crystal & system & theory & remark & QTAIM charge of the attacked C center [e] & Bader charge of the double bond's other C [e] & Bader charge on the N atom of the molecule [e] & transferred-H Bader charge [e] \\
\hline
hydrogenated amorphous carbon (a-C:H, 36 at.% H, C$_{96}$H$_{54}$ cell) & reaction C=C + NH3 → C(NH2)-CH of one molecule with one C=C bond, at one 1.35 Å bond picked as typical, with the attacked C bonded to 3 C, and the double bond's other C to 1 H and 2 C at angles of 120° and 124° to the bond, with the molecule beside it, before it reacts & r²SCAN+rVV10 & the glass is a bond-switching model & -0.12 & 0.05 & -1.20 & 0.40 \\